| Crystal | Space group | System | Functional | Remark | Result | expt. |
|---|---|---|---|---|---|---|
| L12 NbCo3 | Pm-3m | - | r2SCAN | without LO-TO splitting | top optical phonon 273 cm-1 | - |
| rhombohedral F₃NO₄Sn₃ | R3, No. 146 | at 5 GPa | PBEsol | - | lowest optical phonon at the zone centre (negative if imaginary) 32.96 cm⁻¹ | - |
| tetragonal Cl₄FeLi | I4̄, No. 82 | - | LAK | - | largest spin moment on one atom 3.965 μB | - |
| tetragonal GaRu₈ | I4/mmm, No. 139 | - | PBEsol | without LO-TO splitting | top optical phonon 256 cm-1 | - |
| rhombohedral AlGaTe₃ | R32, No. 155 | - | r²SCAN+D3(BJ) | - | energy of formation -0.3 eV/atom | - |
| tetragonal BaCoNiP₂ | I4̄m2, No. 119 | - | HSE06 | - | volume 18 Å³/atom | - |
| rhombohedral Ni₅Pb | R32, No. 155 | - | HSE06 | - | density of states within about 0.2 eV of the Fermi level 0.311 states/eV per atom; spin polarisation near the Fermi level -13.55 %; largest spin moment on one atom 0.939 μB | - |
| wurtzite SZn | - | biaxial ε_∥ = +2%, (101̄0) plane | r2SCAN | - | lattice constant c 6.369 Å; density 4.037 g/cm³; mean distance to the nearest neighbour 2.342 Å; shortest distance from Zn to its first shell of neighbours 2.342 Å; longest distance from Zn to its first shell of neighbours 2.367 Å; strain normal to the (10-10) plane -1.565 % | unstrained SZn (wurtzite 2H, P63mc): a = 3.82, c = 6.26 Å (synthetic), density = 4.09 g/cm³ (X-ray density) |
| cubic Cu₃Ti | Pm3̄m, No. 221 | at the lattice parameters of TiPd₃ | MS1 | - | net moment 0.4 μB/atom | - |
| hexagonal Pt₃Sb | P6₃/mmc, No. 194 | - | SevenNet-0 (machine-learned potential) | - | energy of formation -0.1 eV/atom | - |
| ScAlN2 | Pmmn | +1.5% uniaxial strain along [100] | r2SCAN | - | energy relative to the unstrained cell 3.169 meV/atom; uniaxial stress, positive in tension 6.969 GPa | - |
| trigonal BaCaCu₂Zn₂ | P3̄m1, No. 164 | - | r2SCAN | - | density of states within about 0.2 eV of the Fermi level 0.592 states/eV per atom | - |